With mBEEF, we obtain for the (100) surface of NpPd2Ge2 in I4/mmm (6.2 Å film) a work function of 4.10 eV. Calculations on a neutral Fe vacancy (site 1 of 2) in Sr2LaFe3O9 in P-3m1 (45-atom cell, from the pure elements) with r²SCAN yield an energy of formation of 4.39 eV. Calculations on Lu₂OS₃ in Cm, #8 with r²SCAN yield a K0 of 82 GPa. Calculations on a thin film exposing the (110) face of Cu₂InMg (thickness ≈ 11 Å, Au substituted for the outermost Cu) with HSE06 (remark: doubtful) yield a work function of 4.18 eV. With PBEsol, we obtain for Ba₂IrNiZn₆ in R3̄m, #166 a density of electronic states g(E) within roughly 0.2 eV on either side of the Fermi level of 0.446 states/eV per atom, a GH of 23.97 GPa, an aggregate Young's modulus Y (VRH) of 63.88 GPa, an elastic constant C11 of 106.4 GPa, an elastic constant C12 of 42.52 GPa and an elastic constant C13 of 51.46 GPa. With DSH, we obtain for a neutral arsenic-on-phosphorus antisite (AsP) (site 3 of 5) in As₃Ga₇InP₅ in Pm, #6 (supercell size: 32 atoms) a calculated largest energy gap near the Fermi level of 1.917 eV and a calculated energy separation between the highest filled and lowest empty states of 1.917 eV. Calculations on F₇HO₂V₄ in P1, #1 with PBEsol yield a net magnetization of 0.57 μB/atom. Calculations on Ca2Zn2In in P4/mbm with r²SCAN+SOC yield a density of electronic states g(E) within roughly 0.4 eV on either side of the Fermi level of 0.541 states/eV per atom. With PBEsol, we obtain for the (001) surface plane of O₅TiV₂ in Cmcm, #63 (film 14.6 angstroms in thickness) a net magnetization of 0.50 μB/atom. With MACE-MPA-0+D3(BJ) (machine-learned potential), we obtain for PtS₈Sn₃ in R3̄m, #166 a GH of 24.10 GPa, an aggregate Young's modulus Y (VRH) of 61.11 GPa, an elastic constant C11 of 146.5 GPa, an elastic constant C12 of 43.97 GPa, an elastic constant C13 of 16.25 GPa and an elastic constant C33 of 38.88 GPa. Calculations on the (100) surface plane of CoRuSc₄ in I422, #97 (film 15.6 angstroms in thickness) with PBEsol yield a surface formation energy of 1.38 J m-2. Calculations on a neutral gallium monovacancy (VGa) (site 1 of 3) in Ag₂Ga₇Sr₃ in C2/m, #12 (supercell size: 36 atoms) with AM05 yield a density of electronic states g(E) within roughly 0.4 eV on either side of the Fermi level of 0.416 states/eV per atom. With PBEsol, we obtain for CoPd₄Pt₄ in Cm, #8 a net magnetization of 0.47 μB/atom. With PBEsol, we obtain for LaPdSn₂ in Cmcm, #63 a density of electronic states g(E) within roughly 0.2 eV on either side of the Fermi level of 0.459 states/eV per atom. Calculations on the (11-20) surface of BaGdO2 in R-3m (7.1 Å film) with r²SCAN yield a net magnetization of 1.98 μB/atom. Calculations on germanium at the silicon position (GeSi) in CoPdSi in P4/nmm, #129 (1/8 substitution) with MS1 yield a density of electronic states g(E) within roughly 0.4 eV on either side of the Fermi level of 0.752 states/eV per atom. Calculations on the (11-20) surface of Hf2S3 in R-3 (12.1 Å film) with HSE06 yield a density of electronic states g(E) within roughly 0.2 eV on either side of the Fermi level of 0.228 states/eV per atom. With AM05, we obtain for gallium at the aluminum position (GaAl) in AlHfPtRh in I4̄m2, #119 (1/8 substitution) a density of electronic states g(E) within roughly 0.4 eV on either side of the Fermi level of 0.371 states/eV per atom. Calculations on Hf₃S₂Se₂Te₂ in C2, #5 with HSE12s yield a calculated lowest direct band-gap energy E_dir of 1.495 eV. Calculations on a thin film exposing the (100) face of AuBr₃K (about 11 Å thick, orientation given in the ordered crystal's axes, with iodine in place of the outermost bromine) with optB88-vdW yield a calculated lowest direct band-gap energy E_dir of 0.598 eV. Calculations on C substituting for N (site 7 of 8) in Zn3Al2Si3N8 in Pm (6.25% C) with HSE06 yield a density of electronic states g(E) within roughly 0.4 eV on either side of the Fermi level of 0.065 states/eV per atom. With mBEEF, we obtain for lanthanum at the yttrium position (LaY) in Mg₇RuY₃ in P6₃/mmc, #194 (1/12 substitution) (remark: doubtful: it includes the strain energy of another functional's geometry) a ΔE_sub of 0.01 eV. With r²SCAN+D3(BJ), we obtain for the (100) surface plane of CV₃ in Pmmn, #59 (film 6.2 angstroms in thickness) a surface formation energy of 3.14 J m-2. Calculations on Ir₈MnRe in P4/m, #83 with MACE-MPA-0 (machine-learned potential) yield a polycrystalline transverse sound velocity of 3.156 km/s and a Debye temperature (elastic) of 429.4 K. With optB88-vdW, we obtain for the (110) surface plane of AlBiPt₂Zr₂ in I4̄2d, #122 (film 6.7 angstroms in thickness) a work function of 3.82 eV. With BEEF-vdW, we obtain for the (010) surface of LaCo2Zn5 in Immm (10.8 Å film) a calculated bandgap of 0.00 eV. With HSE12s, we obtain for the neutral gallium self-interstitial (Gaᵢ) in CsF₆GaSn in P1, #1 (supercell size: 27 atoms) a calculated largest energy gap near the Fermi level of 1.564 eV, a calculated energy separation between the highest filled and lowest empty states of 1.300 eV, a total magnetic moment per cell of 1 μB and a largest single-site spin moment (m_max) of 0.105 μB. With HSE06, we obtain for cobalt at the platinum position (CoPt) in Ga₂IrLaPt in Cmme, #67 (1/6 substitution) (remark: doubtful: it includes the strain energy of another functional's geometry) a ΔE_sub of 2.77 eV. Calculations on magnesium on a lattice site (MgCr) (12-fold site) in A15 chromium (doped with 12.5% magnesium) with WC yield a density of electronic states g(E) within roughly 0.4 eV on either side of the Fermi level of 0.858 states/eV per atom. Calculations on antimony at the silicon position (SbSi) in BiSc₅Si₂ in Fmmm, #69 (1/8 substitution) with mBEEF yield a density of electronic states g(E) within roughly 0.4 eV on either side of the Fermi level of 1.033 states/eV per atom. Calculations on antimony at the tin position (SbSn) in AuCaLaSn in F4̄3m, #216 (1/8 substitution) with PBEsol+D3 (remark: doubtful: it includes the strain energy of another functional's geometry) yield a ΔE_sub of -0.72 eV. Calculations on bismuth at the germanium position (BiGe) in BeCdGeO₄ in I4̄, #82 (1/5 substitution) with PBEsol (remark: doubtful) yield a calculated largest energy gap near the Fermi level of 1.050 eV.